rMS-RPBEl run on Sn2Ge3Se2Te3 [R3m], (11-20) surface, 4.2 Å film finished: conduction band minimum below the vacuum level = 3.76 eV
r2SCAN run on LaIrO4 [P2_1/c, monoclinic], (001) surface, t_film = 7.4 Å finished: conduction band minimum below the vacuum level = 4.49 eV
HSE03 run on Mg2Cd3S4Se [Imm2], (010) surface, 8.2 Å film finished: conduction band minimum below the vacuum level = 3.70 eV
HISS run on Cd3Zn2Te5 [I-4m2, tetragonal], (100) surface, t_film = 6.7 Å finished: conduction band minimum below the vacuum level = 3.37 eV
r²SCAN+rVV10 run on Sc2Ga3AlN6 [Cmmm, orthorhombic], (010) surface, t_film = 12.8 Å finished: conduction band minimum below the vacuum level = 3.13 eV
PBEsol run on In2TiF6 [C2/m, monoclinic], (010) surface, t_film = 7.5 Å finished: conduction band minimum below the vacuum level = 4.34 eV
r2SCAN run on ThIrBi [F-43m, cubic], (110) surface, t_film = 9.6 Å finished: conduction band minimum below the vacuum level = 3.39 eV
HSE06 run on HfTi2SiO8 [Cmm2], (100) surface, 9.6 Å film finished: conduction band minimum below the vacuum level = 5.56 eV
r²SCAN+D3(BJ) run on CdGa2GeO6 [C2/c, monoclinic], (001) surface, t_film = 10.5 Å finished: conduction band minimum below the vacuum level = 5.14 eV
PBEsol run on InGa4PAs4 [R3m, rhombohedral], (11-20) surface, t_film = 4.0 Å finished: conduction band minimum below the vacuum level = 3.73 eV
HSE06 run on CdZn3Te4 [R3m, rhombohedral], (11-20) surface, t_film = 10.9 Å finished: conduction band minimum below the vacuum level = 3.33 eV
HSE06 run on In2Ga4Te3S3, 2D sheet (remark: doubtful) finished: conduction band minimum below the vacuum level = 3.88 eV
r²SCAN+D4 run on AlPSiS, 2D sheet (remark: doubtful) finished: conduction band minimum below the vacuum level = 4.28 eV
HSE06 run on MgCoO3 [R-3], (0001) surface, 9.0 Å film finished: conduction band minimum below the vacuum level = 6.75 eV
HSE06 run on Cu2HgGeS2Se2 [Fmm2, orthorhombic], (110) surface, t_film = 14.0 Å finished: conduction band minimum below the vacuum level = 4.84 eV
SOGGA run on Bi2O2BrI, neutral iodine antisite on the bromine site (I_Br) in a sheet, 24-atom supercell (remark: doubtful) finished: conduction band minimum below the vacuum level = 4.88 eV